First-principles data

Task: estimate the ωB97M-V/SMD//B3LYP-D4 result for the first transition state in the aqueous cleavage of the Ge-Si bond of GeH2-Si on an edge of a ten-atom cage cut from silicon and capped with H, as on a (100) face, with Si elsewhere (a cluster model of SiGe) by F⁻ (3 further explicit waters, etchant at 1 mol/L, direct path with no adduct; at this point: Ge-F forms, Ge-O forms and Ge-Si breaks).
Answer: partial charge on the central Ge from IAO population analysis 0.73 e and IAO partial charge of the leaving silicon atom -0.41 e

Q: What does ωB97M-V/SMD//B3LYP-D4 give for the third transition structure for aqueous oxidation of the Ge-Sn bond in GeF3-SnH3 (GeSn cluster) by H2O2 (3 further explicit waters, etchant at 1 mol/L, multistep oxidation; at this point: Sn-O forms and Sn-O breaks)?
A: The partial charge on the central Ge from IAO population analysis is 1.00 e and the IAO partial charge of the leaving tin atom is 1.08 e.

Task: estimate the ωB97M-V/SMD//B3LYP-D4 result for the second transition state in the aqueous cleavage of the Ge-Si bond of GeH2(SiH3)-SiH3 (a cluster model of SiGe) by OH⁻ (1 further explicit water, etchant at 1 mol/L, direct path with no adduct; at this point: H transfer).
Answer: partial charge on the central Ge from IAO population analysis 0.63 e and IAO partial charge of the leaving silicon atom 0.06 e

Q: What does ωB97M-V/SMD//B3LYP-D4 give for the fifth intermediate in the aqueous oxidation of the Ge-Si bond of Ge(OH)3-SiH3 (a cluster model of SiGe) by peracetic acid with HF (3 further explicit waters, etchant at 1 mol/L, its parts already together, multistep oxidation; at this point: with the bond broken and nothing in its place)?
A: The partial charge on the central Ge from IAO population analysis is 0.88 e and the IAO partial charge of the leaving silicon atom is 1.07 e.

Q: What does ωB97M-V/SMD//B3LYP-D4 give for the third transition state in the aqueous cleavage of the Ge-Ge bond of GeH(OH)2-GeH3 (a cluster model of germanium) by OH⁻ with N(CH3)4⁺ (3 further explicit waters, etchant at 1 mol/L, its parts already together, associative path; at this point: H transfer)?
A: The partial charge on the central Ge from IAO population analysis is 1.45 e and the IAO partial charge of the leaving germanium atom is -0.07 e.